Simulation summary

* trigonal Ag$_3$RbSeTe (#156): DD-r²SCANH theoretical band gap 3.2 eV
* rhombohedral ordered Cd$_{0.4}$Zn$_{0.6}$S$_{0.2}$Te$_{0.8}$ (#160): Stillinger-Weber (force field) (remark: without LO-TO splitting) highest zone-center phonon 387 cm⁻¹
* tetragonal BaGa$_4$Si$_3$ (#123): SG4 volume 20 Å³ per atom
* monoclinic LuN$_3$W (#11): WC theoretical smallest direct gap 1.112 eV
* rhombohedral strontium hafnate (#167), lattice fixed to that of SrTiO$_3$: DD-RSH-CAM theoretical band gap 7.4 eV; vs lab value: unstrained SrHfO3 (cubic perovskite, Pm-3m): band gap 6.1 eV
* hexagonal BaOPoZn (#186): PBEsol+U volume 26 Å³ per atom
* Au2Br3Cl (Pm), at 2 GPa: rVV10 density of states within about 0.2 eV of the Fermi level 0.710 states/eV per atom
* trigonal Al$_2$Ga$_2$N$_3$P (#156), under biaxial strain of +0.8% in the (0001) plane: PET-OMat-S (machine-learned potential) lowest optical phonon at the zone centre (negative if imaginary) 78.61 cm⁻¹
* tetragonal Pt$_2$RhSn (#123): PET-OMat-S (machine-learned potential) volume 16 Å³ per atom
* Br4ICl3 (Imm2): HSE06+D3(BJ) (remark: doubtful: it relaxed to a cell whose proportions differ from the given one's by over 8%) electron effective mass 1.25 electron masses
* tetragonal CuPd$_2$Zr (#139): DFT-r2SCAN resistivity times mean free path, ρλ (in the basal plane) 14.10 10⁻¹⁶ Ω m², resistivity times mean free path, ρλ (along c) 13.44 10⁻¹⁶ Ω m²
* rhombohedral GaInNSb (#160): DFT-PBEsol density 6.691 g/cm³, mean distance to the nearest neighbour 2.255 Å, lattice constant a 3.303 Å, lattice constant c 50.48 Å, mean distance from the N site to its 4 nearest neighbours 2.081 Å
* tetragonal Bi$_2$OSr$_4$ (#139): DFT-PBEsol volume 31 Å³ per atom
* monoclinic ordered W$_{0.5}$Mo$_{0.5}$Ni (#6): DFT (LDA) (remark: doubtful) mean Fermi velocity 3.187 10⁵ m/s
* triclinic AuO$_8$RbSe$_2$ (#2): r²SCAN+D4 (remark: doubtful: it includes the strain energy of another functional's geometry) formation energy -0.8 eV per atom
* hexagonal chromium diarsenide (#187): BEEF-vdW volume 18 Å³ per atom